low-density amorphous InGaZnO4 (4.75 g/cm³), O atom (bonded to 1 In, 1 Ga and 1 Zn at 1.83 to 2.09 Å), sample 3, generated by quenching, no defect introduced
functional: LAK on r2SCAN geometries
remark: such values missed their lab check; a learned potential made the glass
¹⁷O C_Q: 4.05 MHz